Simulation summary

We ran r2SCAN+D4 on CsHgBiBr3Cl3 in P1, triclinic (using the RbHgBiBr3Cl3 cell parameters) and found that its computed band gap is 3.0 eV.